(11-20)-oriented Ta8MoGa2Sn surface in P-3m1, No. 164
functional: r²SCAN
E_surf: 1.88 J/m^2

CdAsP in I212121, (211) surface
functional: r²SCAN
E_surf: 0.56 J/m^2